Crystal & Space group & System & Functional & Einstein frequency along the stiffest axis (all other atoms fixed) [1/cm] \\
\hline
4H-SiC & P63mc & O on C's site next to Sc on Si's site, 4H polytype, charge -1, Cs symmetry, atom: the defect's O, with 2 Si and 1 Sc as neighbours & PBEsol at r2SCAN's lattice & 752 \\